r²SCAN run on MgCo6Ge6 [P6/mmm] finished: energy of the lowest-lying plasmon = 18.88 eV, width of the hyperbolic frequency range = 0.64 eV